DFT results

| formula | space group | theory | calculated band gap [eV] |
|---|---|---|---|
| hexagonal ScV₂N₂Cl | P6̄m2 | optB88-vdW | 0.00 |
| orthorhombic VPt₂Si₃ | Pmc2₁ | GGA-PBEsol | 0.00 |